Simulation summary

Task: estimate the DFT (PBEsol) result for orthorhombic HgCs2S2 (space group Pbam, orthorhombic) (biaxially strained by +1.2% in the (010) plane).
Answer: conduction-band effective mass 0.53 m0